DFT results

formula	system	theory	valence band maximum below the vacuum level [eV]
LN (LiNbO$_{3}$)	thin film exposing the (0001) face, slab thickness of about 9 Å	DFT-PBE	6.65